Computed values

DFT-r2SCAN run on Li4Mn3Ge2P6 (space group C222) finished: maximum magnetic moment on an individual atom = 3.96 μ_B, net magnetization = 0.19 T, abs((N_↑ − N_↓)/(N_↑ + N_↓)) at EF = 27 %
r2SCANh run on tetragonal Tl2AlCrF6 (space group #139) finished: maximum magnetic moment on an individual atom = 3.46 μ_B, net magnetization = 0.00 T, energetic preference for ferromagnetism over the lowest-lying alternative ordering = -21 meV per magnetic atom
r2SCAN+U run on orthorhombic FeTaO4 (space group #65) finished: maximum magnetic moment on an individual atom = 4.03 μ_B, net magnetization = 0.00 T, energetic preference for ferromagnetism over the lowest-lying alternative ordering = -19 meV per magnetic atom; vs lab value: FeTaO4 (P42/mnm): ordered moment = 2.96 μB (for Fe, 77 K)
DFT-PBE run on monoclinic Cs2TlCrSe3 (space group #12) finished: maximum magnetic moment on an individual atom = 2.77 μ_B, net magnetization = 0.00 T, energetic preference for ferromagnetism over the lowest-lying alternative ordering = -46 meV per magnetic atom
r2SCAN+U run on triclinic Cs3NiO2(CO3) (space group #2) (remark: the magnetic order is undecided) finished: maximum magnetic moment on an individual atom = 0.84 μ_B, net magnetization = 0.05 T, energetic preference for ferromagnetism over the lowest-lying alternative ordering = 0.0 meV per magnetic atom
DFT-r2SCAN run on orthorhombic Fe2AlSi2 (space group #54) finished: maximum magnetic moment on an individual atom = 1.38 μ_B, net magnetization = 0.00 T, abs((N_↑ − N_↓)/(N_↑ + N_↓)) at EF = 0.0 %
DFT-PBE run on Rb3Tl3Cr2Se6 (space group P-62m) finished: maximum magnetic moment on an individual atom = 2.70 μ_B, net magnetization = 0.00 T, energetic preference for ferromagnetism over the lowest-lying alternative ordering = -75 meV per magnetic atom
DFT-r2SCAN run on chalcopyrite MnGeAs2 finished: maximum magnetic moment on an individual atom = 4.09 μ_B, net magnetization = 0.00 T, energetic preference for ferromagnetism over the lowest-lying alternative ordering = -127 meV per magnetic atom
r2SCAN+rVV10 run on tetragonal Rb2TcOBr4 (space group #123) finished: maximum magnetic moment on an individual atom = 1.37 μ_B, net magnetization = 0.00 T, energetic preference for ferromagnetism over the lowest-lying alternative ordering = -202 meV per magnetic atom
r2SCAN+U run on tetragonal CsFe2F7 (space group #127) finished: maximum magnetic moment on an individual atom = 4.03 μ_B, net magnetization = 0.00 T, energetic preference for ferromagnetism over the lowest-lying alternative ordering = -123.1 meV per magnetic atom
DFT-PBEsol run on orthorhombic K2CoSe2 (space group #71) (remark: the magnetic order is undecided) finished: maximum magnetic moment on an individual atom = 0.92 μ_B, net magnetization = 0.09 T, abs((N_↑ − N_↓)/(N_↑ + N_↓)) at EF = 100 %, energetic preference for ferromagnetism over the lowest-lying alternative ordering = 0.0 meV per magnetic atom
r2SCAN+rVV10 run on rhombohedral ordered GdSb0.5As0.5 (space group #166) finished: maximum magnetic moment on an individual atom = 7.05 μ_B, net magnetization = 0.00 T, abs((N_↑ − N_↓)/(N_↑ + N_↓)) at EF = 0.0 %, energetic preference for ferromagnetism over the lowest-lying alternative ordering = -7 meV per magnetic atom